{"formula": "CrV2TiN4", "sg": "R3m", "xc": "PET-OMat-S (machine-learned potential)", "elastic stiffness coefficient c44 [GPa]": 165.5, "VRH Poisson's ratio": 0.297, "longitudinal sound speed in the polycrystalline material [km s⁻¹]": 8.462, "S-wave velocity of the polycrystalline material [km s⁻¹]": 4.544, "θD^el [K]": 727.1}
{"formula": "ZrPt5Cu2", "sg": "I4/mmm", "xc": "SevenNet-l3i5 (machine-learned potential)", "elastic stiffness coefficient c44 [GPa]": 85.16, "VRH Poisson's ratio": 0.343, "longitudinal sound speed in the polycrystalline material [km s⁻¹]": 4.216, "S-wave velocity of the polycrystalline material [km s⁻¹]": 2.060, "θD^el [K]": 278.6}
{"formula": "IrMoTaSc", "sg": "F-43m", "xc": "DFT (PBEsol)", "elastic stiffness coefficient c44 [GPa]": 79.35, "VRH Poisson's ratio": 0.317, "longitudinal sound speed in the polycrystalline material [km s⁻¹]": 5.025, "S-wave velocity of the polycrystalline material [km s⁻¹]": 2.599, "θD^el [K]": 342.8}
{"formula": "Y3PBi2", "sg": "P-3m1", "xc": "SevenNet-0 (machine-learned potential)", "elastic stiffness coefficient c44 [GPa]": 40.61, "VRH Poisson's ratio": 0.334, "longitudinal sound speed in the polycrystalline material [km s⁻¹]": 3.703, "S-wave velocity of the polycrystalline material [km s⁻¹]": 1.848, "θD^el [K]": 202.8}
{"formula": "HgMn5S4Se2", "sg": "P3m1", "xc": "SevenNet-0 (machine-learned potential)", "elastic stiffness coefficient c44 [GPa]": 0.71, "VRH Poisson's ratio": 0.453}
{"formula": "Sr4Hf3RuO12", "sg": "P4/mmm", "xc": "SevenNet-0 (machine-learned potential)", "elastic stiffness coefficient c44 [GPa]": 68.34, "VRH Poisson's ratio": 0.279, "longitudinal sound speed in the polycrystalline material [km s⁻¹]": 6.228, "S-wave velocity of the polycrystalline material [km s⁻¹]": 3.449, "θD^el [K]": 476.4}
{"formula": "Ga3Pt4TiSr2", "sg": "P-4m2", "xc": "SevenNet-l3i5 (machine-learned potential)", "elastic stiffness coefficient c44 [GPa]": 22.42, "VRH Poisson's ratio": 0.413, "longitudinal sound speed in the polycrystalline material [km s⁻¹]": 3.503, "S-wave velocity of the polycrystalline material [km s⁻¹]": 1.350, "θD^el [K]": 167.1}
{"formula": "HfZr3Sb2As2", "sg": "P3m1", "xc": "SevenNet-0 (machine-learned potential)", "elastic stiffness coefficient c44 [GPa]": 53.65, "VRH Poisson's ratio": 0.377, "longitudinal sound speed in the polycrystalline material [km s⁻¹]": 4.070, "S-wave velocity of the polycrystalline material [km s⁻¹]": 1.810, "θD^el [K]": 215.7}
{"formula": "Ge4SSeTe2", "sg": "P4/mmm", "xc": "SevenNet-l3i5 (machine-learned potential)", "elastic stiffness coefficient c44 [GPa]": 19.41, "VRH Poisson's ratio": 0.250, "longitudinal sound speed in the polycrystalline material [km s⁻¹]": 4.143, "S-wave velocity of the polycrystalline material [km s⁻¹]": 2.392, "θD^el [K]": 272.2}
{"formula": "CuAg7", "sg": "R-3m", "xc": "PET-OMat-S (machine-learned potential)", "elastic stiffness coefficient c44 [GPa]": 19.52, "VRH Poisson's ratio": 0.387, "longitudinal sound speed in the polycrystalline material [km s⁻¹]": 3.472, "S-wave velocity of the polycrystalline material [km s⁻¹]": 1.493, "θD^el [K]": 194.9}
{"formula": "PdZrMg", "sg": "P-62m", "xc": "SevenNet-l3i5 (machine-learned potential)", "elastic stiffness coefficient c44 [GPa]": 33.09, "VRH Poisson's ratio": 0.446, "longitudinal sound speed in the polycrystalline material [km s⁻¹]": 4.307, "S-wave velocity of the polycrystalline material [km s⁻¹]": 1.347, "θD^el [K]": 170.4}
{"formula": "Pb3Rh4HfLa2", "sg": "P-4m2", "xc": "PET-MAD-S 1.6 (machine-learned potential)", "elastic stiffness coefficient c44 [GPa]": 7.10, "VRH Poisson's ratio": 0.432, "longitudinal sound speed in the polycrystalline material [km s⁻¹]": 3.447, "S-wave velocity of the polycrystalline material [km s⁻¹]": 1.193, "θD^el [K]": 142.7}
{"formula": "Ni2PdTa3", "sg": "P4/mmm", "xc": "MACE-MPA-0 (machine-learned potential)", "elastic stiffness coefficient c44 [GPa]": 91.37, "VRH Poisson's ratio": 0.366, "longitudinal sound speed in the polycrystalline material [km s⁻¹]": 4.414, "S-wave velocity of the polycrystalline material [km s⁻¹]": 2.027, "θD^el [K]": 275.9}
{"formula": "Mg5FeY3", "sg": "P-62m", "xc": "DFT (PBEsol)", "remark": "not the ground state", "elastic stiffness coefficient c44 [GPa]": 39.47, "VRH Poisson's ratio": 0.330, "longitudinal sound speed in the polycrystalline material [km s⁻¹]": 4.542, "S-wave velocity of the polycrystalline material [km s⁻¹]": 2.287, "θD^el [K]": 264.4}
{"formula": "CrTi4S4", "sg": "I4/m", "xc": "MACE-MPA-0 (machine-learned potential)", "elastic stiffness coefficient c44 [GPa]": 60.55, "VRH Poisson's ratio": 0.308, "longitudinal sound speed in the polycrystalline material [km s⁻¹]": 6.352, "S-wave velocity of the polycrystalline material [km s⁻¹]": 3.346, "θD^el [K]": 441.7}
{"formula": "Nb2CuSb3", "sg": "P-4m2", "xc": "PET-OMAD-S (machine-learned potential)", "elastic stiffness coefficient c44 [GPa]": 77.64, "VRH Poisson's ratio": 0.266, "longitudinal sound speed in the polycrystalline material [km s⁻¹]": 4.978, "S-wave velocity of the polycrystalline material [km s⁻¹]": 2.812, "θD^el [K]": 347.3}
{"formula": "NiCu4", "sg": "I4/mmm", "xc": "EAM (force field)", "elastic stiffness coefficient c44 [GPa]": 84.34, "VRH Poisson's ratio": 0.312, "longitudinal sound speed in the polycrystalline material [km s⁻¹]": 4.851, "S-wave velocity of the polycrystalline material [km s⁻¹]": 2.538, "θD^el [K]": 372.8}
{"formula": "PdK2", "sg": "P6/mmm", "xc": "PET-OMAD-S (machine-learned potential)", "elastic stiffness coefficient c44 [GPa]": 3.19, "VRH Poisson's ratio": 0.337}
{"formula": "Be3HgZn3Te7", "sg": "R3m", "xc": "SevenNet-0 (machine-learned potential)", "elastic stiffness coefficient c44 [GPa]": 11.73, "VRH Poisson's ratio": 0.357, "longitudinal sound speed in the polycrystalline material [km s⁻¹]": 3.397, "S-wave velocity of the polycrystalline material [km s⁻¹]": 1.600, "θD^el [K]": 178.0}
{"formula": "BaSiN2", "sg": "I-42d", "xc": "MACE-MPA-0 (machine-learned potential)", "elastic stiffness coefficient c44 [GPa]": 39.47, "VRH Poisson's ratio": 0.334, "longitudinal sound speed in the polycrystalline material [km s⁻¹]": 5.739, "S-wave velocity of the polycrystalline material [km s⁻¹]": 2.866, "θD^el [K]": 391.3}
{"formula": "Ag2Pd5Se", "sg": "I4mm", "case": "using the Pd5Ag2Te cell parameters", "xc": "PET-OMat-S (machine-learned potential)", "elastic stiffness coefficient c44 [GPa]": 25.98, "VRH Poisson's ratio": 0.403}
{"formula": "WPt7", "sg": "I4/mmm", "xc": "GFN1-xTB (tight binding)", "elastic stiffness coefficient c44 [GPa]": 7.61, "VRH Poisson's ratio": 0.455, "longitudinal sound speed in the polycrystalline material [km s⁻¹]": 3.354, "S-wave velocity of the polycrystalline material [km s⁻¹]": 0.968, "θD^el [K]": 127.2}
{"formula": "Fe2Al2BaO7", "sg": "P6_3/m", "case": "at 4.5 GPa", "xc": "r2SCAN meta-GGA", "elastic stiffness coefficient c44 [GPa]": 72.33, "largest single-site spin moment (m_max) [μ_B]": 4.062, "VRH Poisson's ratio": 0.310, "longitudinal sound speed in the polycrystalline material [km s⁻¹]": 7.563, "S-wave velocity of the polycrystalline material [km s⁻¹]": 3.967, "θD^el [K]": 573.1}
{"formula": "Ga2In", "sg": "I4/mmm", "case": "using the InSn2 cell parameters", "xc": "r2SCAN meta-GGA", "elastic stiffness coefficient c44 [GPa]": -8.35}
{"formula": "CsGeF3", "sg": "R3c", "xc": "SevenNet-0 (machine-learned potential)", "elastic stiffness coefficient c44 [GPa]": 6.76, "VRH Poisson's ratio": 0.289, "longitudinal sound speed in the polycrystalline material [km s⁻¹]": 2.326, "S-wave velocity of the polycrystalline material [km s⁻¹]": 1.267, "θD^el [K]": 147.8}
{"formula": "CTe2 (carbon ditelluride)", "sg": "R-3m", "xc": "HSE06+D3", "elastic stiffness coefficient c44 [GPa]": 0.51}
{"formula": "Hg4MgS3Te2", "sg": "R3m", "xc": "PET-OMat-S (machine-learned potential)", "elastic stiffness coefficient c44 [GPa]": 10.21, "VRH Poisson's ratio": 0.359, "longitudinal sound speed in the polycrystalline material [km s⁻¹]": 2.973, "S-wave velocity of the polycrystalline material [km s⁻¹]": 1.394, "θD^el [K]": 149.8}
{"formula": "In6Se3S2", "sg": "R-3m", "xc": "PET-OMat-S (machine-learned potential)", "elastic stiffness coefficient c44 [GPa]": 17.32, "VRH Poisson's ratio": 0.306, "longitudinal sound speed in the polycrystalline material [km s⁻¹]": 3.153, "S-wave velocity of the polycrystalline material [km s⁻¹]": 1.668, "θD^el [K]": 186.3}
{"formula": "Pt2Pd3", "sg": "I4/mmm", "xc": "MACE-MPA-0 (machine-learned potential)", "elastic stiffness coefficient c44 [GPa]": 82.63, "VRH Poisson's ratio": 0.362, "longitudinal sound speed in the polycrystalline material [km s⁻¹]": 4.204, "S-wave velocity of the polycrystalline material [km s⁻¹]": 1.956, "θD^el [K]": 263.3}
{"formula": "NiPdCoFe3", "sg": "P3m1", "xc": "DFT (PBEsol)", "elastic stiffness coefficient c44 [GPa]": 61.88, "VRH Poisson's ratio": 0.341, "longitudinal sound speed in the polycrystalline material [km s⁻¹]": 5.719, "S-wave velocity of the polycrystalline material [km s⁻¹]": 2.807, "θD^el [K]": 413.6}
{"formula": "La4Ag2MgGa", "sg": "R-3m", "xc": "PET-OMat-S (machine-learned potential)", "elastic stiffness coefficient c44 [GPa]": 5.94, "VRH Poisson's ratio": 0.400, "longitudinal sound speed in the polycrystalline material [km s⁻¹]": 3.023, "S-wave velocity of the polycrystalline material [km s⁻¹]": 1.234, "θD^el [K]": 135.9}
{"formula": "Ga3VMn2", "sg": "P4/mmm", "xc": "PET-OMat-S (machine-learned potential)", "elastic stiffness coefficient c44 [GPa]": 76.78, "highest Gamma-point phonon wavenumber of the calculated cell [cm^-1]": 267.5, "VRH Poisson's ratio": 0.297, "longitudinal sound speed in the polycrystalline material [km s⁻¹]": 5.042, "S-wave velocity of the polycrystalline material [km s⁻¹]": 2.709, "θD^el [K]": 376.9}